DFT results

Task: estimate the r2SCAN+rVV10 result for the cubic PtAl(100)/t-ZrO2(001) interface (remark: this method failed a lab check: work of separation).
Answer: work of separation per unit area 1.76 J/m²

Q: What does r2SCAN+rVV10 give for the zircon-type HfSiO4(100)/tetragonal MgF2(110) interface?
A: The work of separation per unit area is 0.818 J/m², the closest atomic contact across the interface is 2.12 Å and the interfacial dipole energy is -0.731 eV.

Q: What does r2SCAN with HSE06 band edges give for CaNi on ZrO2 (remark: a learned potential made the glass; doubtful)?
A: The p-type barrier height is 4.41 eV.

Q: What does DFT-r2SCAN give for Mg3Al (Pm-3m, No. 221)?
A: The V/N is 20.6 Å^3/atom.

Q: What does DFT-r2SCAN give for Ca solute in Al at 800 K?
A: The ΔG_seg at grain boundaries is -1.05 eV, the segregation energy at the most favorable site is -1.44 eV and the lattice volume expansion per solute atom is 17.4 Å^3.

Q: What does r2SCAN+rVV10 give for I4/mmm MoSi2(101) on I41/amd YPO4(100) (remark: this method failed a lab check: work of separation)?
A: The work of separation per unit area is 0.804 J/m².

Task: estimate the r2SCAN+rVV10 result for the tetragonal TiAl(101)/cubic antiperovskite Ca3PN(100) interface, lattice match 4 (remark: this method failed a lab check: work of separation).
Answer: work of separation per unit area 1.85 J/m²

Q: What does r2SCAN+rVV10 with HSE06 band edges give for Fm-3m Na2O(111) on C2/c BiVO4(110)?
A: The hole barrier from Na2O into BiVO4 is 1.11 eV and the electron barrier from BiVO4 into Na2O is 1.56 eV.